First-principles data

Within transition-state theory on HSE06-D3(BJ)//r2SCAN+rVV10, the etch step (*O)3Si(OH) + HCl(g) → (*O)3SiCl + H2O(g) (HCl replacing OH) on a-SiO₂ (1.4 free OH nm⁻²) (initial coordination shell of the reacting Si: 4 O at 1.62, 1.64, 1.64 and 1.66 Å, scissile bond 1.62 Å, supercell area 1.45 nm²) (remark: r2SCAN+rVV10 missed its lab check on barriers; one patch of a glass that a learned potential made; one site of one small amorphous model; other bonds change too; the surface is metastable, as it has a lower form) is found to have a log10(k/s⁻¹) for barrier crossing from the adsorbed state at 25 °C of -10.3, a log10(k/s⁻¹) for barrier crossing from the adsorbed state at 250 °C of -0.8 and a log10(k/s⁻¹) for barrier crossing from the adsorbed state at 600 °C of 4.3.

Within transition-state theory on rev-vdW-DF2//r2SCAN+rVV10, the reaction Ga(CH3)2* + H* → GaCH3* + CH4(g) (elimination from an adsorbed fragment; the group's CH3 leaves with the other site's H) at two bonded surface atoms (Ge-Ga(CH3)2 and Ge-H) on H-terminated Ge(110) except at the reaction site (lateral cell area of 1.36 nm²) (remark: not checked against measurements) is found to have a base-10 logarithm of the barrier-crossing rate constant in s⁻¹ at 300 °C of -1.2, a base-10 logarithm of the barrier-crossing rate constant in s⁻¹ at 400 °C of 0.9 and a base-10 logarithm of the barrier-crossing rate constant in s⁻¹ at 500 °C of 2.5.